First-principles data

formula & symmetry & system & method & remark & log₁₀ D*(O) (value or upper bound, 1200 K, 2% O vacancies, MD with a DFT-corrected MLIP) [cm²/s] & log₁₀ of the 1200 K O ionic conductivity σ (O vacancy fraction 2%, may be an upper limit) [log₁₀ of S/cm] \\
\hline
Mg3MoO6 & R-3 & element: O, temperature: 1200, vacancies: 2 & PET-MAD corrected by r2SCAN, by classical dynamics & an upper limit & -8.37 & -2.86 \\